First-principles data

Calculations on a neutral In vacancy in Mg3La3AuIn2 (P31m) (27-atom cell, from the pure elements) with PET-OMAD-S (machine-learned potential) yield an E_form of 1.40 eV.
Calculations on a neutral Cl vacancy defect (site 1 of 2) in Na2LiTlCl6 (R3, No. 146) (40-atom supercell, referenced to the pure elements) with DFT (LDA) (remark: doubtful: it includes the strain energy of another functional's geometry) yield an E_form of 2.03 eV.
Calculations on TaWMoP3 (Pmm2, No. 25) with optB88-vdW yield a DOS within ~0.4 eV of EF of 0.374 states/eV per atom.
Calculations on SrCaAs2P4 (P1, No. 1) with DFT (PBEsol) (remark: doubtful: the gap is so narrow that the bands may be inverted) yield a CBM effective mass of 0.31 m0.
Calculations on Ir3Rh3Al2 (Pmmm, No. 47) with DFT (LDA) yield a DOS within ~0.4 eV of EF of 0.933 states/eV per atom.
With hybrid DFT (HSE06), we obtain for Ti2V2AlN3 (P6_3/mmc, No. 194) a single-crystal elastic constant C33 of 437.0 GPa, a single-crystal elastic constant C44 of 135.9 GPa and a ν_VRH of 0.236.
Calculations on V10Mo (C2/m) with PET-MAD-S 1.6 (machine-learned potential) yield a formation energy per atom of -0.04 eV/atom.
With GW (G0W0@r2SCAN), we obtain for Mg3Cd2Zn3Se8 (Pm, No. 6) a calculated largest Eg near the Fermi energy of 2.578 eV and a calculated energy gap between occupied and unoccupied states of 2.578 eV.
With r2SCAN+D3(BJ), we obtain for a sheet of BiSb5SeTe8 (Cm, No. 8) (2-layer slab) (remark: doubtful) an ionization energy of 4.87 eV.
With HSE12s, we obtain for CoNi3Cu2 (P-3m1, No. 164) a net magnetization of 0.84 μB per atom.
Calculations on V3CrRh20 (Fmm2, No. 42) with DFT (r2SCAN) yield a ρ of 11.61 g/cc, a mean nearest-neighbour distance of 2.640 Å, an a of 8.563 Å, a b of 16.18 Å, a unit-cell parameter c of 9.342 Å and a mean separation ⟨d⟩ between chromium and its 12 closest neighbors of 2.662 Å.
Calculations on Nb2Ru3In (P4/mmm) with HISS yield a DOS within ~0.2 eV of EF of 0.437 states/eV per atom.
Calculations on Sr2Ir2Si (C2/c, No. 15) with DFT (r2SCAN) yield an a of 9.859 Å, a b of 6.190 Å, a unit-cell parameter c of 7.442 Å, a ρ of 8.731 g/cc, a mean nearest-neighbour distance of 2.699 Å and a β (conventional cell) of 100.1 deg.
Calculations on Ge substituting for Si in Mg2Pd3Si (R-3m) (1 in 4) with hybrid DFT (HSE06) yield an energy of substitution of 0.30 eV.
Calculations on Mg6Sb2N (Fm-3m) with DFT (PBEsol) yield a formation energy per atom of -0.43 eV/atom.
With DFT (PBEsol), we obtain for the (010) surface of AgBi2Se3Cl (P2_1/m, No. 11) (film 6.1 angstroms in thickness) an ionization energy of 5.42 eV.
Calculations on the (010) surface of CsH2I (Pmmn, No. 59) (film 11.1 angstroms in thickness) with DFT (r2SCAN) yield a CBM depth below vacuum of 0.73 eV.
Calculations on the (110) surface of MnPd4 (I4/m, No. 87) (film 4.3 angstroms in thickness) with r2SCAN+SOC (remark: not the ground state) yield an E_vac − EF of 4.68 eV.
Calculations on the (100) surface of UPS (P4/nmm, No. 129) (film 7.4 angstroms in thickness) with LDA+SOC yield a DOS within ~0.2 eV of EF of 1.898 states/eV per atom, a maximum spin magnetic moment on a single atom of 1.239 μB and a maximum on-site orbital magnetic moment (absolute value) of 1.703 μB.
Calculations on neutral antisite N on the C sublattice (next to 4 Nb and 1 Ti) in TiNbCN (P-6m2, No. 187) (calculated in a cell of 36 atoms) with DFT (r2SCAN) yield a mean radial shift ⟨Δr⟩ of the defect's first neighbours (negative if inward) of -0.004 Å and a displacement d_max of the most displaced host atom of 0.021 Å.
Calculations on the (11-20) surface of Mg2Pb3S3Se2 (R-3m) (4.0 Å film) with DFT (PBEsol) yield a γ_surf of 0.27 J/m².
With DFT (PBEsol), we obtain for the (001) surface of Ti2Nb2C3 (C2/m, No. 12) (film 10.5 angstroms in thickness) a DOS within ~0.2 eV of EF of 0.645 states/eV per atom.
As measured, undoped Mg2SiO4 (forsterite, Pnma) has a band gap of 7.8 eV. With hybrid DFT (HSE06), we obtain for substitutional Ni on the Si site in dimagnesium silicate (Mg2SiO4) (Cmc2_1, No. 36) (1 of 6 replaced) a calculated largest Eg near the Fermi energy of 3.424 eV and a calculated energy gap between occupied and unoccupied states of 2.714 eV.
Calculations on the (110) surface of Mg4ZrAg5 (P4/mmm) (4.5 Å film) with r2SCAN+SOC yield a calculated band gap of 0.00 eV.